{"formula": "tetragonal Ba₂ScO₃F", "sg": "P4/nmm", "case": "ε_[001] = -1.6%, uniaxial", "xc": "hybrid DFT (HSE06)", "cell volume per atom [Å3/atom]": 16.6}
{"formula": "tetragonal Ta₂TiVN₄", "sg": "P4mm", "xc": "DFT (PBEsol)", "B0 [GPa]": 322}
{"formula": "rhombohedral YCuSe₂", "sg": "R3̄m", "xc": "DFT (LDA)", "cell volume per atom [Å3/atom]": 27.3}
{"formula": "triclinic LiNbO₃ (lithium metaniobate)", "sg": "P1̄", "xc": "DFT (r2SCAN)", "lowest zone-centre optic mode frequency (negative when imaginary) [cm⁻¹]": 102.5, "mean clamped-ion dielectric constant": 3.914, "long-wavelength index of refraction (isotropic average)": 1.978, "measured": "LiNbO3 (R3c): electronic permittivity = 4.5 (single crystal, at 1060 nm, square of refractive index at 1.06 um), refractive index = 2.2 (average index)"}
{"formula": "luzonite (Cu₃AsS₄)", "case": "ε_[100] = +3%, uniaxial", "xc": "DFT (r2SCAN)", "DOS near EF (about ±0.2 eV) [states/eV per atom]": 0.085, "energy relative to the unstrained structure [meV atom⁻¹]": 3.143, "tension-positive uniaxial stress [GPa]": 1.856}
{"formula": "Au3Ag2", "sg": "Immm", "xc": "DFT (PBEsol)", "cell volume per atom [Å3/atom]": 16.8}
{"formula": "V8Pd", "sg": "I4/mmm", "case": "at 1.5 GPa", "xc": "r2SCAN+SOC", "cell volume per atom [Å3/atom]": 13.3}
{"formula": "tetragonal TiCu₃Al₂", "sg": "P4/mmm", "xc": "PET-OMat-S (machine-learned potential)", "B0 [GPa]": 125}
{"formula": "orthorhombic CdHgZnTe₃", "sg": "Pmm2", "xc": "DFT (PBEsol)", "remark": "without LO-TO splitting", "maximum zone-center phonon frequency (no LO-TO splitting) [cm⁻¹]": 182}
{"formula": "monoclinic SnGe₃Se₃Te", "sg": "Pm", "xc": "MS1", "effective mass of electrons [m_e]": 0.49}
{"formula": "tetragonal MgLa₂Zn₃Al₄", "sg": "P4̄m2", "xc": "DFT (r2SCAN)", "bulk resistivity at room temperature [μΩ-cm]": 21.0}
{"formula": "rhombohedral Ta₂PtCu₃", "sg": "R3̄m", "xc": "DFT (r2SCAN)", "enthalpy of formation [eV per atom]": -0.08}
{"formula": "trigonal SrGeTeO₆", "sg": "P312", "case": "at the lattice parameters of SrSnTeO₆", "xc": "B3LYP", "calculated lowest direct bandgap [eV]": 4.418}
{"formula": "rhombohedral RbOsF₆", "sg": "R3̄", "case": "at the lattice parameters of KOsF₆", "xc": "r2SCAN+SOC", "calculated Eg [eV]": 1.76}
{"formula": "orthorhombic Zn₄SSe₂Te", "sg": "Pmm2", "xc": "MACE-MPA-0 (machine-learned potential)", "enthalpy of formation [eV per atom]": -0.66}
{"formula": "monoclinic NaLi₂Nb₃O₆", "sg": "Cm", "xc": "hybrid DFT (HSE06)", "calculated Eg [eV]": 2.45}